Simulation summary

BaGa4O7 (No. 15), N on the O site (site 3 of 4), 1/14 substitution
functional: SevenNet-l3i5 (machine-learned potential)
substitutional energy: 4.76 eV

CoCs2FS2 (No. 164), neutral native F interstitial, 24-atom simulation cell, with respect to the elemental phases
functional: DFT (r2SCAN)
defect formation enthalpy ΔH_f: -2.22 eV

Pd4Pt5Rh(110) slab (No. 123), 7.8 Å thick film
functional: hybrid DFT (HSE06)
remark: doubtful: it includes the strain energy of another functional's geometry
E_surf: 1.87 J/m²

Ba4SrZn5 (No. 123)
functional: DFT-PBEsol
bulk modulus B: 25 GPa

Ag2Li3Lu (No. 12)
functional: DFT-PBEsol
atomic volume: 18.5 Å3/atom

P3SeTe4Y8 (No. 166), Zr on the Y site (next to 3 P and 3 Te), 1/16 substitution
functional: HISS
DOS near E_F (about ±0.4 eV): 0.300 states/eV per atom

CaMgAgGa (F-43m), (110) surface, 9.8 Å film
functional: DFT (r2SCAN)
mean distance to the closest neighbouring atom: 2.861 Å
distance between the top and bottom atomic planes of the slab: 8.689 Å
shortest nearest-neighbor distance: 2.779 Å

Hf3S2Se2Te2 (No. 5), neutral S antisite on the Te site, 27-atom simulation cell, with respect to the elemental phases
functional: HSE06+D3(BJ)
remark: doubtful: it includes the strain energy of another functional's geometry
defect formation enthalpy ΔH_f: -1.17 eV

Br6IrLi2 (No. 162)
functional: LAK
DOS near E_F (about ±0.4 eV): 0.326 states/eV per atom
degree of spin polarisation around E_F: -58.07 %
largest local spin magnetic moment μ_spin: 0.671 μB

Bi2Pb2Po2S3 (No. 164), P on the Po site, 1/8 substitution
functional: rVV10
remark: doubtful
substitutional energy: 1.07 eV

Al5Cu7Zr (No. 5), neutral vacant Cu site (site 1 of 3), 26-atom host supercell
functional: EV93
DOS near E_F (about ±0.4 eV): 0.337 states/eV per atom

BiMg3Pt12 (No. 123), Zn on the Pt site (site 3 of 5), 1/24 substitution
functional: DFT (r2SCAN)
DOS near E_F (about ±0.4 eV): 0.563 states/eV per atom